Simulation summary

crystal, space group, case, method, least direct gap by G0W0 from HSE06 [eV], excess of the least direct gap over the band gap by G0W0 from HSE06 [eV], experiment
rhombohedral YSb3Te6, "R3m, #160", -, G0W0 from HSE06, 0.94, 0.00, -
zincblende zinc(II) selenide, -, -, G0W0 from HSE06, 3.00, 0.00, "band gap 2.7 eV (zincblende, 298 K)"
orthorhombic Ca4N2S, "Pnma, #62", start: HSE06, G0W0 from HSE06, 3.45, 0.00, -
rhombohedral Y3IrO6, "R-3, #148", -, G0W0 from HSE06, 4.66, 0.00, -
cubic K2Sn2O3, -, -, G0W0 from HSE06, 2.73, 0.04, -
tetragonal Al2CS, "I-42d, #122", -, G0W0 from HSE06, 3.18, 0.00, -
orthorhombic Rb2AgVS4, "Fddd, #70", -, G0W0 from HSE06, 3.07, 0.14, -
monoclinic beryllium tungstate (BeWO4), "P2/c, #13", -, G0W0 from HSE06, 5.87, 0.15, -
tetragonal MgCdSi2P4, "I-4, #82", -, G0W0 from HSE06, 2.52, 0.00, -
tetragonal Ba3PbCl4F4, "P4mm, #99", -, G0W0 from HSE06, 8.05, 0.11, -
monoclinic K2Sn2Se5, "C2/c, #15", -, G0W0 from HSE06, 2.29, 0.12, -
BiGaS3, P21/m, -, G0W0 from HSE06, 2.94, 0.33, -
Ba2Bi2O5, P21/c, -, G0W0 from HSE06, 3.70, 0.11, -